## LaLuO3 [P3m1], at 16 GPa
DFT-PBE results
cell length a: 3.685 Å
unit cell dimension c: 5.625 Å
mass density: 9.084 g/cm^3
average nearest-neighbor distance: 2.227 Å
minimum distance from La to its nearest neighbors: 2.280 Å
longest La–neighbour distance in the first coordination sphere: 2.529 Å

## WMo3N4 [P-6m2], (0001) biaxial strain, ε = -1.5%
DFT-PBE results
calculated energy gap: 0.00 eV